Formula	Case	Functional	Remark	ΔE_elec (quartet − doublet) [eV]
gaseous Ta(OMe)2	name: dimethoxotantalum	B2GP-PLYP-D3(BJ)//ωB97X-D3(BJ)	a ground state's spin is unsure	0.26
gaseous MoCp2Cl2⁻	doublet, in loosely held pieces, anion of: dichlorobis(cyclopentadienyl)molybdenum	PBE0-D3(BJ)//ωB97X-D3(BJ)	-	0.26
gaseous ZrEtCl⁻	doublet, anion of: chloro(ethyl)zirconium	ωB97M-V//ωB97X-D3(BJ)	-	0.30
gaseous Ru(PhEt)⁺	doublet, cation of: (ethylbenzene)ruthenium	B2GP-PLYP-D3(BJ)//ωB97X-D3(BJ)	-	0.55
gaseous RuCl2(NH2)	name: amidodichlororuthenium	ωB97M-V//ωB97X-D3(BJ)	-	0.18
gaseous Ir(NH2)⁻	doublet, anion of: amidoiridium	B2GP-PLYP-D3(BJ)//ωB97X-D3(BJ)	spin-contaminated	0.22
gaseous MoO(NMe2)2⁻	doublet, anion of: bis(dimethylamido)oxomolybdenum	r²SCAN-D4//ωB97X-D3(BJ)	-	0.16
gaseous FeBr2(CO)4⁺	doublet, cation of: dibromotetracarbonyliron	r²SCAN-D4//ωB97X-D3(BJ)	-	0.98